non-crystalline SiO2 with 4.1 surface OH groups per square nanometer, dicarbonyl(methylcyclopentadienyl)(nitrosyl)molybdenum adsorbed on a full inhibitor layer of bis(dimethylamino)dimethylsilane (bound by SiMe2(NMe2)2 + H* → SiC4H12N* + C2H7N; 2.1 per nm²), less one molecule per cell,, surface cell area 1.45 nm²; transition-state theory on r2SCAN+rVV10 (remark: not checked against measurements; one patch of a glass that a learned potential made; the reference layer relaxed to a lower form; the slab has a lower form; with estimated vibrations); Arrhenius activation energy of molecular desorption (250 °C) 0.66 eV; log10 of the prefactor of molecular desorption in s⁻¹ (250 °C) 17.9; log10 of the rate constant of molecular desorption in s⁻¹ (150 °C) 10.0; log10 of the rate constant of molecular desorption in s⁻¹ (250 °C) 11.5; log10 of the rate constant of molecular desorption in s⁻¹ (350 °C) 12.5
clean (10-10) surface of ruthenium, HfCl4 adsorbed on a full inhibitor layer of (dimethylamino)trimethylsilane (bound by SiMe3(NMe2) → SiC5H14N* + ½ H2; 2.2 per nm²), surface cell area 0.92 nm²; transition-state theory on r2SCAN+rVV10 (remark: not checked against measurements; it binds more strongly between the inhibitors; r2SCAN+rVV10's magnetism here may be an artefact; with estimated vibrations); Arrhenius activation energy of molecular desorption (250 °C) 0.88 eV; log10 of the prefactor of molecular desorption in s⁻¹ (250 °C) 17.9; log10 of the rate constant of molecular desorption in s⁻¹ (150 °C) 7.4; log10 of the rate constant of molecular desorption in s⁻¹ (250 °C) 9.4; log10 of the rate constant of molecular desorption in s⁻¹ (350 °C) 10.7
non-crystalline HfO2 with 6.7 surface OH groups per square nanometer, HfCl4 adsorbed on a full inhibitor layer of butyl(dimethylamino)dimethylsilane (bound by SiMe2(nBu)(NMe2) + H* → SiC6H15* + C2H7N; 2.5 per nm²), surface cell area 1.19 nm²; transition-state theory on r2SCAN+rVV10 (remark: not checked against measurements; one patch of a glass that a learned potential made; with estimated vibrations); Arrhenius activation energy of molecular desorption (250 °C) 0.36 eV; log10 of the prefactor of molecular desorption in s⁻¹ (250 °C) 16.5; log10 of the rate constant of molecular desorption in s⁻¹ (150 °C) 12.1; log10 of the rate constant of molecular desorption in s⁻¹ (250 °C) 13.0
clean (110) surface of tungsten, triethylaluminium adsorbed on a full inhibitor layer of aniline (bound by aniline → C6H6N* + ½ H2; 2.7 per nm²), less one molecule per cell,, surface cell area 1.48 nm²; transition-state theory on r2SCAN+rVV10 (remark: not checked against measurements; with estimated vibrations); Arrhenius activation energy of molecular desorption (250 °C) 2.15 eV; log10 of the prefactor of molecular desorption in s⁻¹ (250 °C) 20.4; log10 of the rate constant of molecular desorption in s⁻¹ (150 °C) -5.2; log10 of the rate constant of molecular desorption in s⁻¹ (250 °C) -0.3; log10 of the rate constant of molecular desorption in s⁻¹ (350 °C) 3.1
TiN(100) (clean surface), Mo(CO)6 adsorbed on a full inhibitor layer of N,N-dimethylaniline (bound by PhNMe2 → C8H10N* + ½ H2; 2.2 per nm²), surface cell area 1.78 nm²; transition-state theory on optB88-vdW//r2SCAN+rVV10 (remark: not checked against measurements; with estimated vibrations); Arrhenius activation energy of molecular desorption (250 °C) 0.49 eV; log10 of the rate constant of molecular desorption in s⁻¹ (150 °C) 10.6; log10 of the rate constant of molecular desorption in s⁻¹ (250 °C) 11.7; log10 of the rate constant of molecular desorption in s⁻¹ (350 °C) 12.4